First-principles data

Sc2MnAlO6 [R3, rhombohedral] was studied in SevenNet-l3i5 (machine-learned potential), where its lowest optical phonon at the zone centre (negative if imaginary) equals -165.7 cm⁻¹.

Within HSE, ZnTl3AsSe4 [P1, triclinic] ((001) biaxial strain, ε = +1%) is found to have a longest distance from Tl to its first shell of neighbours of 2.719 Å and a strain normal to the (001) plane of -0.642 %.

Within GGA-PBEsol, Ta2GaC [R-3m, rhombohedral] is found to have an elastic constant C13 of 136.4 GPa, an elastic constant C33 of 305.1 GPa, an elastic constant C44 of 41.69 GPa, a Poisson's ratio (Hill average) of 0.337, a longitudinal speed of sound in a polycrystal of 4.755 km/s and a transverse speed of sound in a polycrystal of 2.356 km/s.

Y6WS12 [R-3, rhombohedral] ((0001) biaxial strain, ε = -0.8%) was studied in HSE, where its strain normal to the (0001) plane equals 0.835 %.

Within GGA-PBEsol, Al4GaAs5 [I-4, tetragonal] is found to have a hole mass (harmonic mean over directions) of 0.204 m_e.

Mg7S2Se2Te3 [R3m, rhombohedral] ((11-20) biaxial strain, ε = -2.25%) was studied in r²SCAN, where its computed smallest direct gap equals 2.050 eV.

CdSiAs2 [Ama2, orthorhombic] was studied in WC, where its energy of formation equals 0.00 eV/atom. When CdSiAs2 (I-42d) is measured, the formation enthalpy is -74.5 kJ/mol.

Within r²SCAN-L, MoCo2Ti [I-4m2, tetragonal] (at 10 GPa) (remark: doubtful: it includes the strain energy of another functional's geometry) is found to have an enthalpy relative to the I4/mmm structure of 65.19 meV/atom.

LaPbBi2 [P4/mmm] was studied in PET-OMat-S (machine-learned potential), where its bulk modulus equals 50 GPa.

Na3ScF6 [Fm-3m] was studied in WC, where its energy of formation equals -3.30 eV/atom.

ZrSnS4 [P-4m2, tetragonal] was studied in GGA-PBEsol, where its computed band gap equals 0.85 eV.

AgGaS2 [P3m1, trigonal] ([11-20] axis strained uniaxially by -1.5%) was studied in SCAN+rVV10, where its hole mass (harmonic mean over directions) equals 0.694 m_e, its energy relative to the unstrained cell equals 0.163 meV/atom and its uniaxial stress, positive in tension equals 1.268 GPa.